Computed values

## short-circuited Cr(110)/Hf₀.₅Zr₀.₅O₂(001)/Cr(110) capacitor with a polar Pca2_1 film, 8 cation planes thick, ordered alloy, bcc Cr strained to fit the film, abrupt single-domain model, polarization counted from cubic fluorite, planes counted from the interface that the polarization points away from
r2SCAN+rVV10 results
remark: not checked against measurements; the electrode is strained by up to 5.4%
out-of-plane polar cation-anion offset in cation plane 2: 0.28 Å
out-of-plane polar cation-anion offset in cation plane 3: 0.30 Å
out-of-plane polar cation-anion offset in cation plane 4: 0.30 Å
out-of-plane polar cation-anion offset in cation plane 5: 0.31 Å
out-of-plane polar cation-anion offset in cation plane 6: 0.31 Å
out-of-plane polar cation-anion offset in cation plane 7: 0.32 Å

## a shorted capacitor of polar (Pca21) Hf0.5Zr0.5O2 (001) between Ta-ended TaN(111) electrodes, 8 cation planes thick, ordered alloy, rock-salt TaN strained to fit the film, abrupt single-domain model, polarization counted from cubic fluorite, with 1/2 O removed and 1/2 N added for each outermost cation at its top interface, polarized away from the top interface, planes counted from the interface that the polarization points away from
r2SCAN+rVV10 results
remark: not checked against measurements; an electrode reconstructed
out-of-plane polar cation-anion offset in cation plane 2: 0.29 Å
out-of-plane polar cation-anion offset in cation plane 3: 0.31 Å
out-of-plane polar cation-anion offset in cation plane 4: 0.31 Å
out-of-plane polar cation-anion offset in cation plane 5: 0.31 Å
out-of-plane polar cation-anion offset in cation plane 6: 0.32 Å
out-of-plane polar cation-anion offset in cation plane 7: 0.31 Å

## a shorted capacitor of polar (Pca21) HfO2 (001) between Ir(110) electrodes, 8 cation planes thick, fcc Ir strained to fit the film, abrupt single-domain model, polarization counted from cubic fluorite, polarized from bottom to top, with one O moved from the film's outermost layer into the electrode at the bottom interface, one per 79 Å², neutral cell, planes counted from the interface that the polarization points away from
r2SCAN+rVV10 results
remark: not checked against measurements
out-of-plane polar cation-anion offset in cation plane 2: 0.30 Å
out-of-plane polar cation-anion offset in cation plane 3: 0.31 Å
out-of-plane polar cation-anion offset in cation plane 4: 0.31 Å
out-of-plane polar cation-anion offset in cation plane 5: 0.31 Å
out-of-plane polar cation-anion offset in cation plane 6: 0.32 Å
out-of-plane polar cation-anion offset in cation plane 7: 0.33 Å

## (001)-oriented polar orthorhombic Hf₀.₅Zr₀.₅O₂ (space group Pca2_1) between short-circuited titanium-terminated TiN(111) electrodes, 8 cation planes thick, ordered alloy, rock-salt TiN strained to fit the film, abrupt single-domain model, polarization counted from cubic fluorite, with Pt in place of the metal of the electrode's first plane at its top interface, polarized toward the top interface, planes counted from the interface that the polarization points away from
r2SCAN+rVV10 results
remark: not checked against measurements; an electrode reconstructed
out-of-plane polar cation-anion offset in cation plane 2: 0.34 Å
out-of-plane polar cation-anion offset in cation plane 3: 0.35 Å
out-of-plane polar cation-anion offset in cation plane 4: 0.36 Å
out-of-plane polar cation-anion offset in cation plane 5: 0.36 Å
out-of-plane polar cation-anion offset in cation plane 6: 0.37 Å
out-of-plane polar cation-anion offset in cation plane 7: 0.38 Å

## short-circuited Mo(110)/Hf₀.₅Zr₀.₅O₂(001)/Mo(110) capacitor with a polar Pca2_1 film, 8 cation planes thick, ordered alloy, bcc Mo strained to fit the film, abrupt single-domain model, polarization counted from cubic fluorite, with Mg in place of all the outermost cations and 1 O removed for each outermost cation at its top interface, polarized away from the top interface, planes counted from the interface that the polarization points away from
r2SCAN+rVV10 results
remark: not checked against measurements; the film became distorted at an interface
out-of-plane polar cation-anion offset in cation plane 2: 0.43 Å
out-of-plane polar cation-anion offset in cation plane 3: 0.26 Å
out-of-plane polar cation-anion offset in cation plane 4: 0.24 Å
out-of-plane polar cation-anion offset in cation plane 5: 0.24 Å
out-of-plane polar cation-anion offset in cation plane 6: 0.25 Å
out-of-plane polar cation-anion offset in cation plane 7: 0.23 Å

## short-circuited Mo(110)/ZrO₂(001)/Mo(110) capacitor with a polar Pca2_1 film, 8 cation planes thick, bcc Mo strained to fit the film, abrupt single-domain model, polarization counted from cubic fluorite, with 1/2 O added and 1/2 H added for each outermost cation at its top interface, polarized toward the top interface, planes counted from the interface that the polarization points away from
r2SCAN+rVV10 results
remark: not checked against measurements
out-of-plane polar cation-anion offset in cation plane 2: 0.27 Å
out-of-plane polar cation-anion offset in cation plane 3: 0.28 Å
out-of-plane polar cation-anion offset in cation plane 4: 0.28 Å
out-of-plane polar cation-anion offset in cation plane 5: 0.28 Å
out-of-plane polar cation-anion offset in cation plane 6: 0.28 Å
out-of-plane polar cation-anion offset in cation plane 7: 0.29 Å

## a shorted capacitor of polar (Pca21) Hf0.5Zr0.5O2 (001) between O-ended IrO2(100) electrodes, 8 cation planes thick, ordered alloy, rutile IrO2 strained to fit the film, abrupt single-domain model, polarization counted from cubic fluorite, with 1/2 O added for each outermost cation at its top interface, polarized toward the top interface, planes counted from the interface that the polarization points away from
r2SCAN+rVV10 results
remark: not checked against measurements; an electrode reconstructed
out-of-plane polar cation-anion offset in cation plane 2: 0.29 Å
out-of-plane polar cation-anion offset in cation plane 3: 0.32 Å
out-of-plane polar cation-anion offset in cation plane 4: 0.32 Å
out-of-plane polar cation-anion offset in cation plane 5: 0.33 Å
out-of-plane polar cation-anion offset in cation plane 6: 0.34 Å
out-of-plane polar cation-anion offset in cation plane 7: 0.33 Å

## (0001)-oriented wurtzite Al₀.₆₇Sc₀.₃₃N between shorted (110)-oriented molybdenum electrodes, 8 cation planes thick, ordered alloy with zigzag chains of the rarer cation, bcc Mo strained to fit the film, abrupt single-domain model, with 1/3 N removed for each outermost cation at its top interface, polarized away from the top interface, planes counted from the interface that the polarization points away from
r2SCAN+rVV10 results
remark: not checked against measurements
out-of-plane polar cation-anion offset in cation plane 2: 0.52 Å
out-of-plane polar cation-anion offset in cation plane 3: 0.52 Å
out-of-plane polar cation-anion offset in cation plane 4: 0.52 Å
out-of-plane polar cation-anion offset in cation plane 5: 0.52 Å
out-of-plane polar cation-anion offset in cation plane 6: 0.52 Å
out-of-plane polar cation-anion offset in cation plane 7: 0.52 Å